Within rVV10, ordered Hf0.5Ti0.5Se1.5Te0.5 (Pm, no. 6) is found to have an E_form of -1.05 eV atom⁻¹.